First-principles data

* Ba4Mn3TiO12 (R-3m, No. 166): r²SCAN ρ_calc 6.18 g/cm3, energy above the lowest-energy combination of other phases -4 meV per atom, cohesive energy 5.66 eV/atom
* Hf2PbC MAX phase, face: (0 0 1), rich: Pb: r²SCAN surface energy of the most stable (001) termination in the Pb-rich limit 0.44 J/m², work function Φ of the lowest-energy (001) surface termination at the Pb-rich limit 4.79 eV
* Rb16K7CuRh8Cl48 (Cm, No. 8): PBEsol bulk modulus K 9 GPa
* LaMgPdSi2 (P4/nmm, No. 129): r2SCAN+rVV10 G-modulus 55 GPa, tensile modulus 138 GPa
* O3-type Na3BiNi2O6, (131)-oriented surface: r2SCAN+U surface energy σ 0.86 J/m²
* Th2ZnGa3 (Fmmm, No. 69): PBEsol volume 21.5 Å³/atom
* Zr3BS3 (P21/m, No. 11): r²SCAN E_form -1.59 eV/atom
* Fe4Ni5 (P4/mmm, No. 123), (211)-oriented surface: r²SCAN workfunction 4.32 eV